According to DFT (r2SCAN), β″-MgAl3 has a mean Bader charge (Mg) of 1.55 e and a mean Bader charge (Al) of -0.52 e.

According to DFT (r2SCAN), Y3Ni3In (Cmcm, no. 63) has a mean Bader charge (Y) of 1.51 e, a mean Bader charge (Ni) of -1.26 e and a mean Bader charge (In) of -0.75 e.

At the DFT (r2SCAN) level, Mn2Ni4Zn3 (P-3m1, no. 164) shows a mean Bader charge (Mn) of 0.61 e, a mean Bader charge (Ni) of -0.39 e and a mean Bader charge (Zn) of 0.11 e.

According to DFT (r2SCAN), MnPd7As2 (I4/mmm, no. 139) has a mean Bader charge (Mn) of 0.97 e, a mean Bader charge (Pd) of -0.19 e and a mean Bader charge (As) of 0.16 e.